Simulation summary

- rhombohedral Ag1 Au1 Cl6 (R-3, rhombohedral), (0001) plane strained biaxially by -0.5%: HSE06 hybrid DFT calculated E<sub>gap</sub> 1.57 eV
- hexagonal In1 Ni2 Sb1 (P-6m2, hexagonal): r2SCAN meta-GGA calculated E<sub>gap</sub> 0.00 eV
- orthorhombic Ba4 Se1 Te3 (Pmmm, orthorhombic): r²SCAN0+SOC calculated E<sub>gap</sub> 2.97 eV
- rhombohedral Cd3 Hg4 Se2 Te5 (R3m, rhombohedral): BEEF-vdW calculated E<sub>gap</sub> 0.00 eV
- tetragonal Hf4 Nb4 Ni3 Pd1 (I4mm, tetragonal): rMS-RPBEl calculated E<sub>gap</sub> 0.00 eV
- monoclinic Cd1 Cu2 Ge1 S2 Te2 (C2, monoclinic): HSE06 hybrid DFT calculated E<sub>gap</sub> 1.13 eV
- tetragonal Mg2 S4 Se1 Zn3 (I-4m2, tetragonal): r2SCAN meta-GGA calculated E<sub>gap</sub> 2.96 eV
- CdI2-type SiS<sub>2</sub>, (0001)-plane biaxial strain: +3%, cell clamped out of plane: DSH calculated E<sub>gap</sub> 2.66 eV